Simulation summary

* SnZr5P2 (I4/mcm), 119Sn Mössbauer spectrum: r2SCAN meta-GGA isomeric shift of Sn referred to CaSnO3 or SnO2 1.60 mm/s, tin quadrupole splitting Δ -0.24 mm/s, principal EFG component Vzz at the Sn site 2.92 ×10²¹ V/m², EFG asymmetry (Sn) 0.00
* Cu3Cr8SnS16 (R3m), 119Sn Mössbauer spectrum: r2SCAN meta-GGA isomeric shift of Sn referred to CaSnO3 or SnO2 1.57 mm/s, tin quadrupole splitting Δ 0.07 mm/s, principal EFG component Vzz at the Sn site -0.88 ×10²¹ V/m², EFG asymmetry (Sn) 0.00
* SnUCl6 (P-31c), 119Sn Mössbauer spectrum: r2SCAN meta-GGA isomeric shift of Sn referred to CaSnO3 or SnO2 4.34 mm/s, tin quadrupole splitting Δ 0.04 mm/s, principal EFG component Vzz at the Sn site -0.43 ×10²¹ V/m², EFG asymmetry (Sn) 0.00
* Pr2Zn5Sn (Cmcm), 119Sn Mössbauer spectrum: r2SCAN meta-GGA isomeric shift of Sn referred to CaSnO3 or SnO2 1.77 mm/s, tin quadrupole splitting Δ 0.50 mm/s, principal EFG component Vzz at the Sn site -5.96 ×10²¹ V/m², EFG asymmetry (Sn) 0.35
* Cs3Sn2Cl7 (I4/mmm), 119Sn Mössbauer spectrum: r²SCAN+rVV10 isomeric shift of Sn referred to CaSnO3 or SnO2 4.23 mm/s, tin quadrupole splitting Δ 0.05 mm/s, principal EFG component Vzz at the Sn site -0.63 ×10²¹ V/m², EFG asymmetry (Sn) 0.00
* SnGa2Zr5 (I4/mcm), 119Sn Mössbauer spectrum: r2SCAN meta-GGA isomeric shift of Sn referred to CaSnO3 or SnO2 1.60 mm/s, tin quadrupole splitting Δ -0.26 mm/s, principal EFG component Vzz at the Sn site 3.12 ×10²¹ V/m², EFG asymmetry (Sn) 0.00
* SnHf4C3 (P6_3/mmc), 119Sn Mössbauer spectrum: r2SCAN meta-GGA isomeric shift of Sn referred to CaSnO3 or SnO2 2.00 mm/s, tin quadrupole splitting Δ 2.33 mm/s, principal EFG component Vzz at the Sn site -28.1 ×10²¹ V/m², EFG asymmetry (Sn) 0.00
* SnTe2 (Pbca), 119Sn Mössbauer spectrum: r²SCAN+rVV10 isomeric shift of Sn referred to CaSnO3 or SnO2 3.64 mm/s, tin quadrupole splitting Δ -0.03 mm/s, principal EFG component Vzz at the Sn site 0.34 ×10²¹ V/m², EFG asymmetry (Sn) 0.40
* Sn2PaIn3Te6 (C2/m), 119Sn Mössbauer spectrum: r²SCAN+rVV10 isomeric shift of Sn referred to CaSnO3 or SnO2 3.62 mm/s, tin quadrupole splitting Δ 0.18 mm/s, principal EFG component Vzz at the Sn site -2.14 ×10²¹ V/m², EFG asymmetry (Sn) 0.40
* SnRh3La6 (P2_1/m), 119Sn Mössbauer spectrum: r2SCAN meta-GGA isomeric shift of Sn referred to CaSnO3 or SnO2 1.95 mm/s, tin quadrupole splitting Δ -0.28 mm/s, principal EFG component Vzz at the Sn site 3.21 ×10²¹ V/m², EFG asymmetry (Sn) 0.47
* SnIn4Mg (C2/c), 119Sn Mössbauer spectrum: r2SCAN meta-GGA isomeric shift of Sn referred to CaSnO3 or SnO2 2.59 mm/s, tin quadrupole splitting Δ 0.79 mm/s, principal EFG component Vzz at the Sn site -9.25 ×10²¹ V/m², EFG asymmetry (Sn) 0.43
* Ca3Ni7Sn2 (R-3m), 119Sn Mössbauer spectrum: r2SCAN meta-GGA isomeric shift of Sn referred to CaSnO3 or SnO2 1.71 mm/s, tin quadrupole splitting Δ 1.08 mm/s, principal EFG component Vzz at the Sn site -13.0 ×10²¹ V/m², EFG asymmetry (Sn) 0.00
* SnCo2FeN (P4/mmm), 119Sn Mössbauer spectrum: r2SCAN meta-GGA isomeric shift of Sn referred to CaSnO3 or SnO2 1.41 mm/s, tin quadrupole splitting Δ -0.19 mm/s, principal EFG component Vzz at the Sn site 2.32 ×10²¹ V/m², EFG asymmetry (Sn) 0.00
* monoclinic SnCsCl3, 119Sn Mössbauer spectrum: r²SCAN+rVV10 isomeric shift of Sn referred to CaSnO3 or SnO2 3.53 mm/s, tin quadrupole splitting Δ 1.36 mm/s, principal EFG component Vzz at the Sn site -16.3 ×10²¹ V/m², EFG asymmetry (Sn) 0.15
* SnAl7Ba2 (P-4m2), 119Sn Mössbauer spectrum: r2SCAN meta-GGA isomeric shift of Sn referred to CaSnO3 or SnO2 2.10 mm/s, tin quadrupole splitting Δ 1.19 mm/s, principal EFG component Vzz at the Sn site -14.3 ×10²¹ V/m², EFG asymmetry (Sn) 0.00
* BiSnMg2 (P4/mmm), 119Sn Mössbauer spectrum: r²SCAN+rVV10 isomeric shift of Sn referred to CaSnO3 or SnO2 2.59 mm/s, tin quadrupole splitting Δ 0.69 mm/s, principal EFG component Vzz at the Sn site -8.30 ×10²¹ V/m², EFG asymmetry (Sn) 0.00